* delafossite CuAlO2 [R-3m, #166]: GW (G0W0@PBE) calculated bandgap energy 2.99 eV